Computed values

Cs4Re6Se13 in C2/c / r2SCAN+rVV10 / dNN(Se–Se) 2.40 angstrom / dNN(Re–Se) 2.50 angstrom / dNN(Cs–Se) 3.39 angstrom